Relaxed structures from a DFT study of the ligand transfer F* + Ga(NMe2)3 → NMe2* + GaF(NMe2)2, which hands NMe2 to a top Zr atom (originally bonded to 5 F and 3 O) on fluorinated monoclinic ZrO2(-111), with 18.0 F per nm²

They can include metastable forms and reference structures, such as a clean host or a free molecule. Learned potentials proposed many of the starting structures, and made any amorphous part.

A slab (C6F48GaH18N3O48Zr36), relaxed in r2SCAN+rVV10 with the first 48 atoms held:
160
Lattice="11.9703 0 0 -4.9808 11.1149 0 0 0 27.5" pbc="T T F"
F 9.416 1.998 6.005
F 3.769 5.708 6.004
F -1.879 9.416 6
F 6.556 1.361 6.582
F 0.907 5.067 6.582
F 7.224 8.771 6.582
F 2.499 2.951 6.812
F 8.819 6.657 6.812
F 3.168 10.36 6.813
F -0.054 2.424 6.918
F 6.268 6.127 6.92
F 0.618 9.832 6.919
F 1.662 0.015 7.116
F 7.983 3.722 7.116
F 2.332 7.427 7.116
F 10.669 0.321 7.457
F 5.018 4.027 7.456
F -0.633 7.733 7.457
Zr 9.733 2.516 7.792
Zr 4.082 6.221 7.793
Zr -1.568 9.925 7.79
O 4.276 0.652 7.855
O -1.375 4.358 7.854
O 4.945 8.062 7.856
Zr 6.382 0.217 8.083
Zr 0.73 3.923 8.081
Zr 7.05 7.628 8.082
Zr 3.832 2.529 8.253
Zr -1.818 6.235 8.253
Zr 4.502 9.94 8.254
F 8.421 0.907 8.529
F 2.77 4.612 8.528
F -2.88 8.319 8.529
Zr 0.496 0.382 8.725
Zr 6.815 4.087 8.724
Zr 1.165 7.793 8.724
F 1.828 2.098 8.913
F 8.149 5.802 8.914
F 2.499 9.507 8.915
O 5.924 2.207 8.965
O 0.273 5.912 8.964
O 6.593 9.617 8.966
O -0.662 2.122 9.224
O 5.658 5.827 9.225
O 0.008 9.533 9.225
O 8.57 3.279 9.473
O 2.92 6.984 9.473
O -2.73 10.69 9.473
O 3.853 2.961 10.196
O -1.799 6.675 10.197
O 4.521 10.376 10.207
O 6.663 0.242 10.527
O 1.006 3.946 10.507
O 7.323 7.657 10.521
O 0.223 0.289 10.843
O 6.545 3.989 10.839
O 0.894 7.701 10.839
Zr 5.558 2.019 11.128
Zr -0.094 5.726 11.122
Zr 6.218 9.436 11.146
O 4.252 0.462 11.31
Zr -0.284 2.363 11.33
O -1.4 4.167 11.289
Zr 6.036 6.068 11.337
O 4.92 7.87 11.32
Zr 0.39 9.774 11.341
Zr 8.609 3.544 11.534
Zr 2.955 7.243 11.542
Zr -2.692 10.95 11.544
O 9.723 1.737 11.568
O 4.069 5.44 11.558
O -1.577 9.147 11.569
Zr 2.771 3.884 11.742
Zr -2.881 7.587 11.748
Zr 8.433 0.17 11.773
O 1.779 1.91 12.033
O 8.093 5.616 12.029
O 2.453 9.311 12.042
O 7.327 1.956 12.387
O 1.664 5.663 12.364
O -3.975 9.372 12.38
O 4.476 2.94 12.674
O -1.173 6.632 12.678
O 5.134 10.33 12.715
O -0.247 2.648 13.397
O 6.059 6.307 13.408
O 0.428 10.044 13.408
O 9.008 3.817 13.63
O 2.664 0.091 13.663
O 3.317 7.457 13.658
O 2.402 3.704 13.896
O -3.247 7.388 13.898
O 3.069 11.092 13.933
F 0.177 0.126 13.964
F 6.499 3.799 13.968
F 0.84 7.514 13.973
Zr 1.514 1.829 14.138
Zr 7.828 5.521 14.148
Zr 2.186 9.222 14.149
F 5.529 1.302 14.35
F -0.092 4.994 14.365
F 6.247 8.662 14.351
Zr 4.482 3.376 14.624
Zr -1.161 7.069 14.624
Zr 5.193 10.785 14.692
Zr 7.589 1.975 14.751
Zr 1.955 5.697 14.777
Zr -3.684 9.381 14.788
O 9.693 1.573 14.949
O 4.047 5.257 15.027
O -1.574 8.956 14.98
Zr -1.422 3.399 15.058
Zr 4.911 7.093 15.1
Zr -0.734 10.804 15.107
F 3.283 1.889 15.435
F -2.341 5.569 15.438
F 4 9.224 15.389
F 0.333 2.183 15.752
F 6.669 5.902 15.763
F 1.023 9.595 15.764
F 8.349 3.489 15.914
F 2.726 7.177 15.977
F 6.648 10.277 16.032
F -2.849 10.849 15.987
F 5.778 2.99 16.085
F 0.163 6.656 16.079
F 7.326 0.875 16.268
F 1.766 4.537 16.276
F 8.184 8.197 16.281
H 9.617 0.051 16.862
F 4.581 0.212 16.893
F -1.185 3.809 16.915
F 5.229 7.597 16.9
H 0.52 0.592 17.938
C 9.591 0.019 18.009
H 7.255 4.586 18.073
H 8.552 0.266 18.214
H 4.809 10.083 18.246
N 10.493 0.897 18.64
H 6.53 2.174 18.572
H 0.945 2.987 18.631
H 0.816 4.74 18.741
H 8.82 5.12 18.698
C -0.115 0.415 18.814
C 7.943 4.511 18.927
H 6.873 10.451 19.004
Ga 10.062 2.632 19.121
N 8.322 3.139 19.181
C 0.712 3.805 19.313
C 7.189 2.281 19.445
H 0.346 0.913 19.669
H 7.513 1.285 19.75
H 7.436 4.961 19.794
N -0.615 3.664 19.871
H 1.471 3.816 20.107
H -0.931 5.746 20.153
H 6.581 2.683 20.269
C -0.982 4.79 20.7
H -1.997 4.673 21.084
H -0.305 4.875 21.561

A slab (C6F48GaH18N3O48Zr36), relaxed in r2SCAN+rVV10 with the first 48 atoms held:
160
Lattice="11.9703 0 0 -4.9808 11.1149 0 0 0 27.5" pbc="T T F"
F 9.416 1.998 6.005
F 3.769 5.708 6.004
F -1.879 9.416 6
F 6.556 1.361 6.582
F 0.907 5.067 6.582
F 7.224 8.771 6.582
F 2.499 2.951 6.812
F 8.819 6.657 6.812
F 3.168 10.36 6.813
F -0.054 2.424 6.918
F 6.268 6.127 6.92
F 0.618 9.832 6.919
F 1.662 0.015 7.116
F 7.983 3.722 7.116
F 2.332 7.427 7.116
F 10.669 0.321 7.457
F 5.018 4.027 7.456
F -0.633 7.733 7.457
Zr 9.733 2.516 7.792
Zr 4.082 6.221 7.793
Zr -1.568 9.925 7.79
O 4.276 0.652 7.855
O -1.375 4.358 7.854
O 4.945 8.062 7.856
Zr 6.382 0.217 8.083
Zr 0.73 3.923 8.081
Zr 7.05 7.628 8.082
Zr 3.832 2.529 8.253
Zr -1.818 6.235 8.253
Zr 4.502 9.94 8.254
F 8.421 0.907 8.529
F 2.77 4.612 8.528
F -2.88 8.319 8.529
Zr 0.496 0.382 8.725
Zr 6.815 4.087 8.724
Zr 1.165 7.793 8.724
F 1.828 2.098 8.913
F 8.149 5.802 8.914
F 2.499 9.507 8.915
O 5.924 2.207 8.965
O 0.273 5.912 8.964
O 6.593 9.617 8.966
O -0.662 2.122 9.224
O 5.658 5.827 9.225
O 0.008 9.533 9.225
O 8.57 3.279 9.473
O 2.92 6.984 9.473
O -2.73 10.69 9.473
O 3.847 2.97 10.201
O -1.796 6.663 10.201
O 4.522 10.368 10.193
O 6.653 0.252 10.517
O 1.005 3.952 10.534
O 7.335 7.639 10.513
O 0.224 0.286 10.844
O 6.55 3.995 10.844
O 0.891 7.697 10.84
Zr 5.528 2.039 11.149
Zr -0.082 5.722 11.127
Zr 6.241 9.422 11.118
O 4.242 0.463 11.305
O -1.404 4.166 11.324
Zr 6.035 6.063 11.332
O 4.928 7.872 11.301
Zr 0.386 9.78 11.342
Zr -0.293 2.366 11.362
Zr 8.618 3.542 11.544
O 4.064 5.456 11.54
Zr 2.957 7.256 11.541
Zr -2.693 10.941 11.543
O 9.702 1.729 11.557
O -1.57 9.139 11.579
Zr 8.419 0.156 11.717
Zr 2.795 3.892 11.771
Zr -2.873 7.575 11.751
O 1.784 1.908 12.02
O 8.111 5.598 12.045
O 2.437 9.326 12.025
O 7.302 1.963 12.391
O 1.676 5.672 12.392
O -3.977 9.355 12.363
O 4.498 2.968 12.701
O -1.177 6.611 12.684
O 5.161 10.33 12.66
O -0.296 2.577 13.422
O 6.052 6.272 13.396
O 0.449 10.124 13.41
O 3.347 7.542 13.633
O 2.641 0.06 13.659
O 8.908 3.712 13.711
O 2.367 3.693 13.911
O -3.253 7.382 13.899
F 0.824 7.557 13.902
O 3.102 11.093 13.88
F 0.192 0.072 14.002
Zr 1.47 1.827 14.088
Zr 7.809 5.501 14.141
Zr 2.169 9.234 14.157
F 6.467 3.758 14.299
F -0.116 4.958 14.426
F 6.235 8.665 14.353
F 5.511 1.402 14.481
Zr 7.726 1.973 14.597
Zr -1.17 7.035 14.622
Zr 5.186 10.74 14.605
Zr 4.392 3.374 14.742
Zr 1.919 5.714 14.769
Zr -3.664 9.365 14.774
O 4.005 5.312 14.931
O 9.752 1.496 15.008
O -1.56 8.944 14.953
Zr 4.893 7.104 15.1
Zr -0.745 10.824 15.11
F 3.191 1.82 15.429
F -2.407 5.566 15.426
F 3.967 9.303 15.447
Zr -1.41 3.34 15.474
F 0.425 2.344 15.785
F 6.679 5.979 15.759
F 1.02 9.625 15.768
F 2.71 7.24 15.918
F 0.248 6.753 16.025
F -2.891 10.797 16.007
F 8.478 3.379 16.06
F 6.498 10.322 16.081
F 7.254 1.016 16.186
F 1.884 4.583 16.308
F 8.148 8.229 16.292
F 5.23 3.213 16.458
F 4.512 0.156 16.923
F -0.755 4.594 16.903
F 5.149 7.562 16.92
H 9.658 0.435 17.576
N 10.451 2.401 17.725
H 0.031 0.939 17.765
H 8.447 1.709 17.805
C 9.444 1.389 18.074
H 0.582 2.599 18.066
H 6.56 4.945 18.09
C -0.221 1.889 18.241
H 7.281 3.35 18.251
H 7.88 6.941 18.525
H 1.17 4.628 18.614
N 8.583 4.966 18.647
Ga -1.771 4.126 18.662
C 7.271 4.352 18.676
H -2.437 6.78 19.144
H 9.471 1.185 19.15
C 8.538 6.328 19.153
H -0.297 1.723 19.32
H 6.871 4.284 19.699
C 0.905 4.766 19.661
N -0.526 4.719 19.849
H 1.297 5.747 19.965
H 8.152 6.382 20.183
H 1.435 4.007 20.258
C -0.933 5.09 21.185
H -2.019 5.043 21.288
H -0.618 6.116 21.428
H -0.496 4.428 21.949
